Computed values

an M-phase (P21/c) HfO₂ (100) film with 6 layers of metal ions and vacuum on both sides (with 2 adsorbed HCl per face in a 27 Å² surface unit cell) was studied in r2SCAN+rVV10 (remark: not checked against measurements), where its effective coordination number in cation layer 1 (counted from the surface, mean of both faces) equals 6.7, its effective coordination number in cation layer 2 (counted from the surface, mean of both faces) equals 6.8 and its effective coordination number in cation layer 3 (counted from the surface, mean of both faces) equals 6.8.
a slab model of the orthorhombic Pbcn ZrO₂ (011) surface (free-standing, 8 cation layers) (bare slab, Miller indices for a 5.0 × 5.6 × 5.2 Å cell) was studied in r2SCAN+rVV10 (remark: not checked against measurements; the Pbcn crystal isn't quite a minimum; the film left that phase as it relaxed, and what it became depends on the search), where its effective coordination number in cation layer 1 (counted from the surface, mean of both faces) equals 4.7, its effective coordination number in cation layer 2 (counted from the surface, mean of both faces) equals 5.6, its effective coordination number in cation layer 3 (counted from the surface, mean of both faces) equals 6.3 and its effective coordination number in cation layer 4 (counted from the surface, mean of both faces) equals 6.1.